DFT results

At the DFT-r2SCAN level, tetragonal CuNbPt₂ in P4/mmm shows a 450 nm reflectance of 55 %, a 550 nm reflectance of 58 %, a 633 nm reflectance of 65 % and a 650 nm reflectance of 66 %.
At the DFT-r2SCAN level, rhombohedral AlO₆PdSr₂ in R3̄m shows a Bader volume averaged over Sr sites of 16.1 Å3, a Bader volume averaged over Pd sites of 10.1 Å3, a Bader volume averaged over Al sites of 3.1 Å3 and a Bader volume averaged over O sites of 12.7 Å3.